DFT results

At the G0W0@r²SCAN (with r²SCAN's spin-orbit coupling added) level, (C16H17ONSe)(C16H17O2N) (space group P1) shows a calculated lowest direct energy gap at the G0W0 level including spin–orbit interaction of 4.74 eV and a calculated direct QP gap minus fundamental QP gap (G_0W_0, SOC included) of 0.01 eV.

At the G0W0@r²SCAN (with r²SCAN's spin-orbit coupling added) level, Mg4CdTe5 (space group P3m1) shows a calculated lowest direct energy gap at the G0W0 level including spin–orbit interaction of 2.74 eV and a calculated direct QP gap minus fundamental QP gap (G_0W_0, SOC included) of 0.00 eV.

At the G0W0@r²SCAN (with r²SCAN's spin-orbit coupling added) level, Zn2CdMg3As4 (space group P42mc, tetragonal) shows a calculated lowest direct energy gap at the G0W0 level including spin–orbit interaction of 1.03 eV and a calculated direct QP gap minus fundamental QP gap (G_0W_0, SOC included) of 0.00 eV.

At the G0W0@r²SCAN (with r²SCAN's spin-orbit coupling added) level, corundum-type gallium oxide shows a calculated lowest direct energy gap at the G0W0 level including spin–orbit interaction of 5.49 eV and a calculated direct QP gap minus fundamental QP gap (G_0W_0, SOC included) of 0.27 eV.